Relaxed structures from a DFT study of interstitial F at the Si core of the 30° Shockley partial in SiC (F-43m)

They can include metastable forms and reference structures, such as a clean host or a free molecule. Learned potentials proposed many of the starting structures, and made any amorphous part.

The defect in the perfect supercell (C288FSi288, charge -1), relaxed in r2SCAN:
577
Lattice="16.0065 -15.0911 0 16.0065 15.0911 0 0 0 12.3218" pbc="T T T"
C 16.005 -13.207 0
Si 17.784 -12.577 0
C 12.448 -10.691 0.001
C 17.784 -10.691 0.001
Si 14.227 -10.062 0.001
Si 19.563 -10.06 0.001
C 8.893 -8.174 -0.001
C 14.226 -8.176 0.001
C 19.559 -8.175 0.003
Si 10.671 -7.546 0
Si 16.005 -7.548 0.002
Si 21.336 -7.547 0.007
C 10.671 -5.66 0
C 16.001 -5.662 0.003
C 21.299 -5.657 0.028
Si 12.448 -5.032 0
Si 17.777 -5.032 0.006
C 12.448 -3.146 0
C 17.78 -3.145 0.005
C 23.092 -3.125 0.032
C 28.446 -3.143 0.007
Si 8.893 -2.515 -0.001
Si 14.227 -2.518 0.001
Si 19.557 -2.513 0.01
C 3.556 -0.628 -0.001
C 8.893 -0.628 -0.001
C 14.228 -0.632 -0.001
C 19.559 -0.628 0.006
C 24.883 -0.592 0.027
C 30.232 -0.632 0.001
Si 5.335 0.001 -0.001
Si 10.672 0 -0.001
Si 16.007 -0.003 0
Si 21.337 0.003 0.01
Si 26.676 0.005 0.008
C 5.336 1.888 0
C 21.34 1.89 0.003
C 26.676 1.888 0.002
Si 7.116 2.518 0
Si 23.119 2.521 0.005
Si 28.454 2.513 0.001
C 7.115 4.406 0.001
C 23.119 4.406 0
Si 8.893 5.032 -0.001
Si 24.899 5.03 0
C 8.889 6.926 0.006
Si 10.66 7.562 0.01
Si 12.429 10.066 0.011
Si 14.226 12.575 0
Si 16.005 15.089 -0.001
Si 23.049 -5.015 0.069
Si 24.86 -2.457 0.067
C 10.64 9.455 0.183
Si 15.115 -12.577 1.541
C 15.116 -10.691 1.541
C 20.452 -10.689 1.542
Si 11.559 -10.06 1.541
Si 16.894 -10.062 1.541
C 11.559 -8.175 1.54
C 16.892 -8.177 1.543
C 22.226 -8.172 1.546
Si 8.005 -7.544 1.539
Si 13.337 -7.547 1.541
Si 18.668 -7.546 1.545
C 8.005 -5.658 1.538
C 13.336 -5.661 1.541
Si 9.782 -5.03 1.539
Si 15.113 -5.033 1.543
C 4.447 -3.143 1.537
C 9.782 -3.144 1.54
C 15.114 -3.148 1.542
Si 6.225 -2.514 1.538
Si 11.559 -2.516 1.54
Si 16.89 -2.517 1.544
C 0.888 -0.63 1.539
C 6.225 -0.627 1.539
C 11.56 -0.63 1.539
C 16.894 -0.631 1.541
C 27.562 -0.625 1.546
Si 2.667 0 1.54
Si 8.003 0.001 1.54
Si 13.339 -0.003 1.537
Si 18.67 0.001 1.544
Si 29.342 0 1.541
C 2.667 1.886 1.54
C 8.004 1.888 1.54
C 13.341 1.883 1.532
C 18.674 1.886 1.539
C 29.343 1.885 1.542
Si 4.446 2.517 1.541
Si 9.781 2.516 1.537
Si 15.118 2.513 1.534
Si 20.451 2.518 1.542
Si 25.785 2.519 1.543
C 9.783 4.403 1.537
C 15.121 4.399 1.527
C 20.454 4.403 1.537
C 25.787 4.404 1.541
Si 6.222 5.033 1.541
Si 11.561 5.03 1.532
Si 16.898 5.029 1.531
Si 22.231 5.034 1.54
C 11.562 6.916 1.529
C 16.9 6.915 1.526
C 22.233 6.919 1.537
Si 13.339 7.545 1.523
Si 18.677 7.546 1.532
C 13.34 9.431 1.529
C 18.678 9.432 1.531
Si 15.118 10.06 1.532
Si 20.456 10.062 1.535
C 15.116 11.945 1.537
Si 16.895 12.576 1.537
Si 23.999 -7.538 1.555
C 18.656 -5.66 1.552
C 23.982 -5.651 1.585
Si 20.423 -5.025 1.566
C 20.437 -3.14 1.557
C 25.772 -3.121 1.584
Si 22.206 -2.499 1.568
Si 27.557 -2.507 1.555
C 22.221 -0.617 1.557
Si 23.994 0.025 1.565
C 24.003 1.902 1.55
Si 25.759 -5.01 1.664
C 16.006 -13.206 3.081
Si 17.785 -12.577 3.081
C 12.448 -10.691 3.081
C 17.784 -10.69 3.081
Si 14.227 -10.063 3.081
Si 19.562 -10.061 3.082
C 8.892 -8.173 3.08
C 14.225 -8.176 3.082
C 19.56 -8.174 3.085
Si 10.671 -7.547 3.08
Si 16.003 -7.547 3.083
Si 21.337 -7.542 3.088
C 10.67 -5.66 3.08
C 15.998 -5.661 3.086
C 21.323 -5.655 3.099
Si 7.117 -5.03 3.077
Si 12.448 -5.032 3.081
Si 17.774 -5.031 3.09
Si 23.096 -5.025 3.115
C 7.115 -3.143 3.079
C 12.448 -3.146 3.08
C 17.776 -3.144 3.088
C 23.107 -3.135 3.104
C 28.455 -3.147 3.083
Si 3.559 -2.514 3.078
Si 8.893 -2.515 3.08
Si 14.227 -2.52 3.08
Si 19.552 -2.513 3.094
Si 24.885 -2.495 3.115
C 3.558 -0.628 3.079
C 8.893 -0.629 3.079
C 14.228 -0.635 3.077
C 19.557 -0.626 3.088
C 24.888 -0.614 3.099
C 30.233 -0.631 3.081
Si -0.001 -0.001 3.08
Si 5.337 0.001 3.08
Si 10.672 -0.002 3.078
Si 16.006 -0.004 3.079
Si 21.335 0.008 3.094
Si 26.672 0.002 3.087
C 5.336 1.888 3.08
C 10.673 1.885 3.076
C 16.009 1.882 3.073
C 21.337 1.893 3.086
C 26.674 1.888 3.084
Si 7.114 2.516 3.08
Si 12.454 2.507 3.072
Si 17.787 2.513 3.077
Si 23.115 2.524 3.088
Si 28.455 2.515 3.082
C 7.115 4.404 3.08
C 12.457 4.393 3.064
C 17.789 4.399 3.071
C 23.118 4.408 3.083
Si 8.896 5.031 3.079
Si 14.235 5.023 3.066
Si 19.567 5.03 3.076
Si 24.899 5.032 3.082
C 8.894 6.919 3.083
C 14.237 6.911 3.059
C 19.569 6.917 3.072
Si 10.675 7.539 3.075
Si 16.016 7.542 3.066
Si 21.346 7.547 3.076
C 10.675 9.429 3.134
C 16.017 9.428 3.065
C 21.347 9.434 3.074
Si 12.456 10.059 3.076
Si 17.794 10.06 3.071
C 17.787 11.947 3.076
Si 14.229 12.572 3.078
Si 15.116 -12.577 4.62
C 15.116 -10.691 4.622
C 20.453 -10.688 4.622
Si 11.558 -10.061 4.621
Si 16.894 -10.061 4.622
C 11.559 -8.175 4.621
C 16.893 -8.176 4.623
C 22.23 -8.172 4.625
Si 8.003 -7.544 4.62
Si 13.336 -7.547 4.622
Si 18.669 -7.545 4.626
Si 24.006 -7.543 4.622
C 8.004 -5.658 4.619
C 13.335 -5.661 4.622
C 18.664 -5.659 4.63
C 24.005 -5.655 4.644
Si 9.781 -5.031 4.621
Si 15.111 -5.033 4.625
Si 20.437 -5.026 4.635
Si 25.784 -5.027 4.632
C 4.45 -3.142 4.617
C 9.781 -3.145 4.62
C 15.113 -3.147 4.623
C 20.442 -3.141 4.634
C 25.782 -3.141 4.643
Si 6.227 -2.513 4.619
Si 11.559 -2.518 4.62
Si 16.889 -2.515 4.626
Si 22.217 -2.506 4.64
Si 27.562 -2.514 4.622
C 0.89 -0.63 4.619
C 6.226 -0.627 4.62
C 11.56 -0.633 4.619
C 16.892 -0.63 4.623
C 22.223 -0.622 4.633
C 27.564 -0.63 4.625
Si 2.668 0.001 4.62
Si 8.003 0 4.619
Si 13.34 -0.009 4.616
Si 18.668 0.002 4.626
Si 23.999 0.011 4.634
Si 29.343 -0.001 4.622
C 2.668 1.887 4.621
C 8.004 1.887 4.62
C 13.345 1.871 4.608
C 18.672 1.888 4.621
C 24.005 1.894 4.629
C 29.344 1.885 4.621
Si 4.446 2.517 4.62
Si 9.783 2.512 4.618
Si 15.121 2.506 4.611
Si 20.449 2.52 4.624
Si 25.785 2.518 4.625
C 9.786 4.398 4.616
C 15.127 4.391 4.603
C 20.452 4.405 4.619
C 25.787 4.403 4.622
Si 6.224 5.033 4.622
Si 11.569 5.014 4.602
Si 16.902 5.026 4.61
Si 22.23 5.035 4.622
C 11.576 6.9 4.594
C 16.909 6.912 4.602
C 22.232 6.92 4.619
Si 13.353 7.536 4.598
Si 18.684 7.546 4.61
C 13.36 9.422 4.595
C 18.69 9.432 4.607
Si 15.135 10.058 4.602
Si 20.462 10.063 4.614
C 15.122 11.944 4.616
Si 16.899 12.576 4.617
Si 12.459 2.491 6.145
C 12.469 4.365 6.129
Si 14.243 5.011 6.14
C 14.257 6.896 6.125
Si 10.688 7.519 6.122
Si 16.03 7.538 6.139
C 10.698 9.411 6.123
C 16.046 9.426 6.13
Si 12.48 10.053 6.122
Si 17.81 10.06 6.145
C 16.006 -13.206 6.161
Si 17.785 -12.576 6.161
C 12.448 -10.692 6.162
C 17.785 -10.69 6.162
Si 14.227 -10.063 6.162
Si 19.564 -10.059 6.162
C 8.892 -8.174 6.161
C 14.226 -8.176 6.162
C 19.562 -8.173 6.165
Si 10.67 -7.546 6.161
Si 16.004 -7.547 6.163
Si 21.34 -7.544 6.166
C 10.669 -5.66 6.161
C 16.001 -5.661 6.165
C 21.335 -5.656 6.174
Si 7.116 -5.029 6.16
Si 12.447 -5.033 6.162
Si 17.778 -5.031 6.169
Si 23.11 -5.023 6.177
C 28.459 -3.152 6.158
C 7.114 -3.143 6.16
C 12.447 -3.146 6.162
C 17.779 -3.144 6.167
C 23.111 -3.138 6.178
Si 3.562 -2.513 6.158
Si 8.892 -2.516 6.16
Si 14.226 -2.519 6.163
Si 19.556 -2.512 6.172
Si 24.888 -2.509 6.175
C 3.558 -0.627 6.16
C 8.892 -0.63 6.16
C 14.227 -0.633 6.16
C 19.557 -0.626 6.168
C 24.893 -0.625 6.173
C 30.234 -0.632 6.16
Si 0.001 -0.002 6.16
Si 5.337 0.001 6.16
Si 10.672 -0.005 6.159
Si 16.005 -0.003 6.162
Si 21.335 0.003 6.171
Si 26.675 0 6.166
C 5.337 1.888 6.16
C 10.674 1.88 6.156
C 16.006 1.883 6.157
C 21.338 1.89 6.166
C 26.675 1.885 6.164
Si 7.116 2.516 6.16
Si 17.785 2.514 6.16
Si 23.118 2.52 6.167
Si 28.454 2.512 6.162
C 7.117 4.403 6.16
C 17.787 4.401 6.155
C 23.118 4.405 6.163
Si 8.897 5.025 6.156
Si 19.565 5.032 6.159
Si 24.898 5.03 6.162
C 8.9 6.916 6.158
C 19.567 6.918 6.155
Si 21.345 7.547 6.158
C 21.345 9.434 6.158
C 17.792 11.947 6.156
Si 14.234 12.573 6.156
Si 25.767 -5.016 7.589
C 11.618 6.83 7.608
C 13.435 9.407 7.612
Si 15.116 -12.578 7.702
C 15.116 -10.692 7.702
C 20.455 -10.687 7.702
Si 11.559 -10.062 7.702
Si 16.895 -10.061 7.702
C 11.559 -8.176 7.701
C 16.894 -8.175 7.704
C 22.236 -8.17 7.704
Si 8.003 -7.544 7.701
Si 13.336 -7.548 7.702
Si 18.672 -7.545 7.705
C 8.004 -5.658 7.7
C 13.335 -5.661 7.703
C 18.669 -5.659 7.708
C 24.012 -5.655 7.72
Si 9.781 -5.031 7.701
Si 15.112 -5.032 7.704
Si 20.444 -5.027 7.713
C 4.448 -3.142 7.699
C 9.781 -3.145 7.701
C 15.113 -3.147 7.704
C 20.446 -3.142 7.712
C 25.785 -3.148 7.718
Si 6.226 -2.514 7.7
Si 11.559 -2.517 7.702
Si 16.89 -2.516 7.706
Si 22.219 -2.508 7.714
Si 27.565 -2.519 7.699
C 0.891 -0.628 7.7
C 6.225 -0.628 7.7
C 11.56 -0.632 7.701
C 16.892 -0.63 7.704
C 22.225 -0.625 7.711
C 27.564 -0.635 7.703
Si 2.669 0.002 7.7
Si 8.003 -0.001 7.701
Si 13.338 -0.006 7.7
Si 18.669 0.002 7.706
Si 24.002 0.005 7.713
Si 29.343 -0.003 7.699
C 2.669 1.888 7.701
C 8.003 1.885 7.7
C 13.341 1.879 7.697
C 18.672 1.887 7.702
C 24.007 1.889 7.706
C 29.343 1.883 7.702
Si 4.447 2.518 7.701
Si 9.782 2.508 7.697
Si 15.118 2.51 7.697
Si 20.449 2.519 7.704
Si 25.785 2.515 7.704
C 9.788 4.394 7.694
C 15.122 4.396 7.691
C 20.452 4.404 7.7
C 25.787 4.401 7.702
Si 6.226 5.033 7.7
Si 11.585 4.972 7.661
Si 16.899 5.029 7.694
Si 22.23 5.034 7.701
C 16.902 6.915 7.691
C 22.232 6.919 7.699
Si 8.006 7.548 7.699
Si 13.38 7.516 7.655
Si 18.679 7.547 7.695
C 18.681 9.433 7.695
Si 15.178 10.057 7.662
Si 20.458 10.063 7.698
C 15.126 11.944 7.694
Si 16.903 12.579 7.696
C 10.926 9.252 8.78
Si 10.735 7.4 9.114
Si 12.603 10.051 9.121
C 16.005 -13.207 9.241
Si 17.785 -12.576 9.241
C 12.448 -10.692 9.242
C 17.785 -10.69 9.242
Si 14.227 -10.064 9.242
Si 19.564 -10.06 9.242
C 8.892 -8.174 9.241
C 14.226 -8.177 9.242
C 19.565 -8.172 9.245
Si 10.67 -7.547 9.241
Si 16.004 -7.547 9.243
Si 21.346 -7.541 9.246
C 10.67 -5.66 9.242
C 16.002 -5.661 9.244
Si 7.115 -5.03 9.24
Si 12.448 -5.032 9.243
Si 17.78 -5.031 9.246
C 28.449 -3.168 9.233
C 7.114 -3.143 9.241
C 12.448 -3.146 9.242
C 17.779 -3.144 9.246
Si 3.559 -2.514 9.24
Si 8.893 -2.515 9.241
Si 14.226 -2.518 9.243
Si 19.557 -2.515 9.25
C 3.558 -0.627 9.241
C 8.892 -0.629 9.241
C 14.227 -0.632 9.242
C 19.56 -0.628 9.247
C 30.231 -0.635 9.241
Si 0 -0.002 9.241
Si 5.337 0.002 9.241
Si 10.671 -0.003 9.241
Si 16.006 -0.003 9.243
Si 21.338 0.004 9.249
Si 26.674 -0.007 9.245
C 5.337 1.889 9.241
C 10.672 1.885 9.239
C 16.007 1.884 9.239
C 21.339 1.89 9.245
C 26.675 1.882 9.244
Si 7.116 2.516 9.24
Si 12.454 2.507 9.239
Si 17.785 2.514 9.241
Si 23.118 2.518 9.245
Si 28.454 2.512 9.242
C 7.118 4.407 9.24
C 12.454 4.393 9.231
C 17.786 4.401 9.236
C 23.119 4.404 9.242
Si 8.899 5.029 9.238
Si 14.234 5.022 9.23
Si 19.565 5.031 9.239
Si 24.899 5.031 9.242
C 8.915 6.932 9.233
C 14.234 6.913 9.224
C 19.566 6.918 9.237
Si 16.015 7.543 9.23
Si 21.344 7.547 9.239
C 16.014 9.43 9.232
C 21.344 9.434 9.239
Si 17.793 10.06 9.237
C 17.787 11.947 9.239
Si 14.232 12.571 9.237
C 21.338 -5.655 9.252
Si 23.112 -5.019 9.263
C 23.11 -3.138 9.259
Si 24.885 -2.513 9.262
C 24.892 -0.629 9.252
F 10.498 9.51 10.206
Si 15.115 -12.578 10.781
C 15.116 -10.692 10.782
C 20.454 -10.687 10.782
Si 11.559 -10.062 10.781
Si 16.894 -10.062 10.783
C 11.559 -8.176 10.782
C 16.894 -8.176 10.783
C 22.237 -8.168 10.785
Si 8.003 -7.545 10.78
Si 13.337 -7.547 10.783
Si 18.671 -7.545 10.785
Si 24.014 -7.536 10.791
C 8.004 -5.659 10.78
C 13.336 -5.661 10.782
C 18.666 -5.66 10.787
C 23.929 -5.644 10.847
Si 9.782 -5.03 10.782
Si 15.113 -5.032 10.784
Si 20.438 -5.027 10.791
C 4.447 -3.143 10.78
C 9.781 -3.144 10.781
C 15.114 -3.147 10.784
C 20.444 -3.143 10.792
C 25.75 -3.079 10.841
Si 6.226 -2.513 10.781
Si 11.559 -2.517 10.782
Si 16.891 -2.516 10.786
Si 22.215 -2.504 10.801
Si 27.559 -2.524 10.79
C 0.888 -0.63 10.78
C 6.225 -0.627 10.781
C 11.56 -0.63 10.781
C 16.894 -0.631 10.783
C 22.225 -0.623 10.791
C 27.562 -0.638 10.785
Si 2.667 0.001 10.781
Si 8.003 0.001 10.78
Si 13.338 -0.003 10.782
Si 18.671 0.001 10.786
Si 24 0.01 10.79
Si 29.341 -0.003 10.784
C 2.668 1.887 10.782
C 8.004 1.889 10.781
C 13.34 1.882 10.778
C 18.674 1.886 10.781
C 24.006 1.892 10.786
C 29.343 1.883 10.781
Si 4.446 2.517 10.781
Si 9.782 2.516 10.781
Si 15.118 2.513 10.777
Si 20.45 2.518 10.783
Si 25.786 2.517 10.784
C 9.783 4.405 10.779
C 15.119 4.399 10.773
C 20.453 4.403 10.78
C 25.788 4.402 10.782
Si 6.226 5.036 10.784
Si 11.559 5.033 10.771
Si 16.897 5.03 10.775
Si 22.231 5.033 10.781
C 11.551 6.938 10.753
C 16.899 6.916 10.772
C 22.232 6.919 10.779
Si 13.337 7.546 10.762
Si 18.677 7.546 10.776
C 13.314 9.433 10.755
C 18.678 9.432 10.777
Si 15.113 10.061 10.772
Si 20.455 10.062 10.779
C 15.114 11.945 10.779
Si 16.895 12.576 10.78
Si 25.501 -4.829 11.287
Si 7.116 -5.029 12.32
C 7.115 -3.143 12.321
Si 3.558 -2.515 12.32
C 10.672 1.887 12.319
C 16.008 1.884 12.317
Si 12.451 2.514 12.315
Si 17.786 2.514 12.32
C 12.45 4.405 12.31
C 17.788 4.4 12.315
Si 14.231 5.03 12.31
Si 19.566 5.031 12.318
C 14.227 6.918 12.304
C 19.566 6.917 12.316
Si 16.008 7.543 12.31
Si 21.344 7.546 12.318
C 16.003 9.431 12.31
C 21.345 9.433 12.318
Si 17.786 10.06 12.315
C 17.785 11.946 12.318
